zinc blende ZnSe (+0.75% (001) biaxial strain) was studied in PET-MAD-S 1.6 (machine-learned potential), where its E(ε) − E(0) equals 0.706 meV/atom and its average in-plane normal stress (+ tensile, − compressive) equals 0.626 GPa.
zinc-blende ZnS in F-43m (+6.75% shear strain between [001] and [110]) was studied in PET-OMAD-S (machine-learned potential), where its E(ε) − E(0) equals 12.96 meV/atom and its shear stress equals 3.206 GPa.
ScAlN2 in P-4m2 (-1.6% biaxial strain in the (001) plane) was studied in r2SCAN+rVV10, where its E(ε) − E(0) equals 4.021 meV/atom and its average in-plane normal stress (+ tensile, − compressive) equals -3.359 GPa.
InScN<sub>2</sub> in P4/mmm ([001]–[110] shear strain: +3.6%) was studied in DFT (LDA), where its E(ε) − E(0) equals 6.299 meV/atom and its shear stress equals 4.798 GPa.
Within non-SCC DFTB (tight binding), beta-cristobalite SiO<sub>2</sub> in I-42d ((001) plane strained biaxially by +2%, remaining dimensions unchanged) is found to have an E(ε) − E(0) of 1.719 meV/atom and an average in-plane normal stress (+ tensile, − compressive) of 0.963 GPa.
Si<sub>2</sub>GeSn in Pmm2 ((001) plane strained biaxially by +2.25%, remaining dimensions unchanged) was studied in DFT (LDA), where its E(ε) − E(0) equals 11.74 meV/atom and its average in-plane normal stress (+ tensile, − compressive) equals 3.432 GPa.
NaCl-type LaP (uniaxial strain ∥ [001]: +0.75%) was studied in DFT (r2SCAN), where its E(ε) − E(0) equals 0.752 meV/atom and its axial stress under uniaxial loading (tensile positive) equals 1.139 GPa.
Within MACE-MPA-0 (machine-learned potential), AlInP<sub>2</sub> in P3m1 (-1.5% (0001) biaxial strain) is found to have an E(ε) − E(0) of 5.841 meV/atom and an average in-plane normal stress (+ tensile, − compressive) of -2.692 GPa.
Within DFT (r2SCAN), α-alane (AlH<sub>3</sub>) (+1% (10-10) biaxial strain) is found to have an E(ε) − E(0) of 0.559 meV/atom and an average in-plane normal stress (+ tensile, − compressive) of 1.232 GPa.
Within DFT-PBE, hcp Mg in P6<sub>3</sub>/mmc (+4.5% (10-10) biaxial strain) (remark: doubtful) is found to have an E(ε) − E(0) of 12.40 meV/atom.
monteponite (CdO) (+1.5% (111) biaxial strain) was studied in SevenNet-0 (machine-learned potential), where its E(ε) − E(0) equals 3.584 meV/atom and its average in-plane normal stress (+ tensile, − compressive) equals 2.774 GPa.
Within MACE-MPA-0 (machine-learned potential), B<sub>2</sub>AsSb in R3m (uniaxial strain ∥ [0001]: -0.75%) is found to have an E(ε) − E(0) of 0.550 meV/atom and an axial stress under uniaxial loading (tensile positive) of -1.429 GPa.
Within PET-OMAD-S (machine-learned potential), γ-AlTi (-1.5% (001) biaxial strain) is found to have an E(ε) − E(0) of 3.422 meV/atom and an average in-plane normal stress (+ tensile, − compressive) of -2.470 GPa.
Within GFN1-xTB (tight binding), Pd in Fm-3m (+2.25% biaxial strain in the (001) plane, other dimensions held) is found to have an E(ε) − E(0) of 14.85 meV/atom and an average in-plane normal stress (+ tensile, − compressive) of 6.001 GPa.
Within SevenNet-0 (machine-learned potential), rutile RuO<sub>2</sub> (uniaxial strain ∥ [110]: +1.5%) is found to have an E(ε) − E(0) of 1.448 meV/atom and an axial stress under uniaxial loading (tensile positive) of 2.914 GPa.
GeSi<sub>3</sub> in P3m1 ((0001) plane strained biaxially by -3%, remaining dimensions unchanged) was studied in DFT (r2SCAN), where its E(ε) − E(0) equals 29.96 meV/atom and its average in-plane normal stress (+ tensile, − compressive) equals -8.162 GPa.